r2SCAN run on LiCu5Si2 (R-3m, No. 166) finished: density ρ = 6.79 g/cm3, energy relative to competing phases = 50 meV/atom, cohesive energy per atom = 3.91 eV/atom, Fermi-level density of states = 0.22 per eV per atom
r2SCAN run on Li2CaBi (Fm-3m) finished: density ρ = 4.66 g/cm3, energy relative to competing phases = 263 meV/atom, Fermi-level density of states = 0.41 per eV per atom
r2SCAN run on Mg3FeH6 (P63/mmc, No. 194) finished: density ρ = 2.41 g/cm3, energy relative to competing phases = 99 meV/atom, cohesive energy per atom = 2.57 eV/atom
r2SCAN+rVV10 run on Mn(OH)3 (Cc) finished: density ρ = 3.28 g/cm3, energy relative to competing phases = 36 meV/atom, cohesive energy per atom = 4.14 eV/atom, Fermi-level density of states = 0.03 per eV per atom
r2SCAN run on Be3Nb2S6 (Pm) finished: density ρ = 3.81 g/cm3, energy relative to competing phases = 88 meV/atom, cohesive energy per atom = 5.01 eV/atom
r2SCAN run on LiEu2N (P-3m1, No. 164) finished: density ρ = 5.46 g/cm3, energy relative to competing phases = 23 meV/atom, cohesive energy per atom = 3.34 eV/atom, Fermi-level density of states = 0.76 per eV per atom
r2SCAN+D4 run on S2O3Br3Cl (P-1, No. 2) finished: density ρ = 2.98 g/cm3
r2SCAN+rVV10 run on thallium monofluoride (R-3, No. 148) finished: density ρ = 7.19 g/cm3, cohesive energy per atom = 3.39 eV/atom [lab value: TlF (Pbcm): density 8.23 g/cm³ (277 K), cohesive energy 582 kJ/mol (heats of formation)]